Calculated properties

HISS predicts that an O vacancy with added 2 F near the interface of Al2O3 on GaN(0001) (Ga-face (0001) GaN/a-Al2O3 interface 1, 0.8 Å into the Al2O3) (remark: one site in one model; shallow levels aren't counted) has a lowest-energy charge state over the entire GaN bandgap of 0.00 e.
r2SCAN predicts that a Ga dangling bond (backed by three N) with added H near the interface of SiO2 on the polar faces of GaN (0.7 Å inside GaN from interface 1, SiO2/GaN on the (0001) Ga face) (remark: one site in one model; shallow levels aren't counted; a lower structure may be missing) has a lowest-energy charge state over the entire GaN bandgap of 0.00 e.
r2SCAN gives an N dangling bond (backed by three Ga) with O in place of the N near the interface of Al2SiO5 on GaN(0001) (1.2 Å into the GaN from interface 2, the N face, (000-1), of GaN against Al2SiO5) (remark: one site in one model; shallow levels aren't counted) a lowest-energy charge state over the entire GaN bandgap of 0.00 e.